{"compound": "C4I2F6Te", "space_group": "C2/c, no. 15", "method": "HSE06+D3(BJ)", "calculated lowest direct band-gap energy E_dir [eV]": 3.071}
{"compound": "C6H6S6", "space_group": "P21/c", "method": "r2SCANh", "calculated lowest direct band-gap energy E_dir [eV]": 3.237}
{"compound": "Li2MgZrSeS3", "space_group": "Pm, no. 6", "method": "TASK", "calculated lowest direct band-gap energy E_dir [eV]": 1.387}
{"compound": "InGa3Al3As7", "space_group": "R3m", "system": "on the lattice of InGa3Al3P7", "method": "hybrid DFT (HSE06)", "calculated lowest direct band-gap energy E_dir [eV]": 1.784}
{"compound": "Ta2PdS6", "space_group": "C2/m, no. 12", "system": "biaxial ε∥ = +1%, (100) plane", "method": "HSEsol", "calculated lowest direct band-gap energy E_dir [eV]": 0.787}
{"compound": "bcc Ar", "space_group": "Im-3m", "measured": "Ar (fcc, Fm-3m): band gap 14.2 eV", "method": "rVV10", "calculated lowest direct band-gap energy E_dir [eV]": 8.333}
{"compound": "smithsonite (ZnCO3)", "method": "PBE0@PBE", "calculated lowest direct band-gap energy E_dir [eV]": 7.688}
{"compound": "oxammite (C2H10N2O5)", "system": "biaxial ε∥ = +0.8%, (100) plane", "method": "r2SCAN+D3(BJ)", "calculated lowest direct band-gap energy E_dir [eV]": 3.802}